Calculated properties

We ran DFT-PBEsol on Mn₅OsV₄ (Cmmm) and found that its energy of mixing ΔE_mix (reference states: V₂Mn₃ and V₂Os₃, both in space group I4/mmm) is -11.09 meV/atom, its VRH Poisson's ratio is 0.303, its longitudinal wave speed c_L in a polycrystal is 6.673 km s⁻¹, its polycrystalline shear wave velocity is 3.548 km s⁻¹ and its Debye characteristic temperature from elastic data is 519.7 K.

We ran DFT (LDA) on MnOs₂V₂ (I4mm) (remark: doubtful: it includes the strain energy of another functional's geometry) and found that its energy of mixing ΔE_mix (reference states: V₂Mn₃ and V₂Os₃, both in space group I4/mmm) is -43.46 meV/atom.